Calculated properties

Task: estimate the DFT-LDA result for InAl₃As₂P₂ (Pmm2).
Answer: ΔH_mix relative to InAl₃As₄ (Pmm2) and InAl₃P₄ (Pmm2) 6.884 meV atom⁻¹

Task: estimate the r2SCAN meta-GGA result for CsK₃Sc₂In₂O₈ (C2/m).
Answer: volume 14.9 Å³/atom